DFT results

Q: What does HSE06 give for m-Hf0.5Zr0.5O2 (space group P21/c) with substitutional Gd at 6.25% and Ce at 3.12% of cation sites plus charge-compensating vacancies at 1.56% of O sites (fully relaxed, single Zr15Hf14Gd2CeO63 SQS) (remark: not checked against measurements; 4f levels left out)?
A: The theoretical band gap (counting any defect levels) is 3.92 eV.

Task: estimate the r2SCAN + spin-orbit coupling result for Au2SrSi2 (space group I4/mmm, no. 139) (DFT-r2SCAN optimised crystal structure).
Answer: average Fermi velocity 9.02 ×10⁵ m/s

Q: What does HSE06 give for Si-site Zn in β-Si3N4 (charge -1, spin 1/2, about Cs symmetry, nucleus: Zn with 4 N at 1.91 to 1.99 Å, part of the defect, 1.99 Å from the atom with the most spin) (remark: the isotropic part lacks core polarization)?
A: The ⁶⁷Zn HFC tensor eigenvalue of least magnitude is -10.8 MHz, the intermediate-magnitude principal value of the ⁶⁷Zn hyperfine tensor is -11.2 MHz and the ⁶⁷Zn principal hyperfine coupling constant (largest in magnitude) is -16.5 MHz.

Q: What does PBE0-D3(BJ)/SMD//B3LYP-D4 with no outer waters give for the aqueous conversion of [Cu(NO3)(H2O)5]⁺ (octahedral, doublet, ligand bound by 1 O) to [Cu(NO3)(H2O)4]⁺ (square pyramidal, doublet, ligand bound by 1 O) (balanced by liquid water; ligand, in any protonation state: nitrate) (remark: not checked against measurements)?
A: The standard-state Gibbs free energy change (25 °C) is 0.6 kJ mol⁻¹.